Simulation summary

gaseous FeI2(CO)2, name: dicarbonyldiiodoiron
functional: ωB97M-V//ωB97X-D3(BJ)
Fe 3d component of the MO hosting the attached electron after geometry relaxation of the anion: 64 %
I 5p component of the MO hosting the attached electron after geometry relaxation of the anion: 14 %
C 2p component of the MO hosting the attached electron after geometry relaxation of the anion: 12 %
O 2p component of the MO hosting the attached electron after geometry relaxation of the anion: 7 %
r_rms (added-electron orbital, anion at its optimized geometry): 1.7 angstrom